DFT results

| compound | space group | system | functional | remark | isotropic ¹⁷⁷Hf hyperfine coupling a [MHz] | axial ¹⁷⁷Hf hyperfine coupling b (A∥ = a + 2b) [MHz] |
|---|---|---|---|---|---|---|
| monoclinic hafnia | - | niobium–fluorine defect pair (Nb_{Hf}–F_{i}), charge +1, spin 1/2, about C1 symmetry, nucleus: Hf with 7 O at 2.05 to 2.26 Å, 3.01 Å from the atom with the most spin | r2SCAN on HSE06 geometries | the isotropic part lacks core polarization | -5.89 | -0.26 |
| HfZrO4 | Pc | C on O's site next to Ga on Hf's site, polar orthorhombic phase, Hf and Zr in alternate (001) planes, charge 0, spin 1/2, on the O site with 2 Hf and 1 Zr at a mean 2.11 Å, about C1 symmetry, nucleus: Hf with 7 O at 2.09 to 2.29 Å, 3.06 Å from the atom with the most spin | DFT-HSE06 | this charge is never the stable one; the isotropic part lacks core polarization | 22.2 | 1.20 |